* Ba2GdInSe5 [No. 36]: optB86b-vdW (remark: in its own antiferromagnetic order) net magnetic moment 0.00 μB/atom
* Heusler GaNi2V: r2SCAN-L net magnetic moment 0.00 μB/atom
* spinel trinickel tetrasulfide: RPBE net magnetic moment 0.00 μB/atom
* L21 GaHfNi2: rVV10 net magnetic moment 0.00 μB/atom